DFT results

| Formula | Theory | Remark | Density ρ [g/cm3] | Young's modulus [GPa] | Mean coordination number | Average distance between bonded atoms [Å] | Energy of formation [eV atom⁻¹] |
|---|---|---|---|---|---|---|---|
| non-crystalline Ge–Se (25 at.% Ge and 75 at.% Se) | r2SCAN+rVV10 | a learned potential made the glass | 4.180 | 14.735 | 2.500 | 2.375 | -0.138 |